DFT results

- Ba2GeP2 in P2_1/c, #14: HSE06+D3 theoretical band gap 0.94 eV
- Y3As2Te in Immm, #71, spin-orbit: if heavy: the Boltzmann equation for a metal (on r2SCAN's electron-phonon coupling, with PBEsol's spin-orbit correction) phonon-limited resistivity at 300 K in r2SCAN, with any correction for spin-orbit coupling 19.98 μΩ cm, phonon-limited resistivity at 300 K along the best direction in r2SCAN, with any correction for spin-orbit coupling 18.89 μΩ cm, ratio of the highest to the lowest resistivity by direction in r2SCAN, with any correction for spin-orbit coupling 1.09, mean free path of electrons at 300 K in r2SCAN, with any correction for spin-orbit coupling 11.7 nm, Drude lifetime of the electrons at 300 K in r2SCAN, with any correction for spin-orbit coupling 15.2 fs, resistivity at 300 K of a square wire 8 nm wide in r2SCAN, with any correction for spin-orbit coupling 36.6 μΩ cm
- Ca7W4O19 in C2/m, #12: r2SCANh (remark: without LO-TO splitting) highest zone-center phonon frequency 948 cm⁻¹
- Ce5Si3 in I4/mcm, #140: DFT-r2SCAN shear modulus 38 GPa, Young's modulus 94 GPa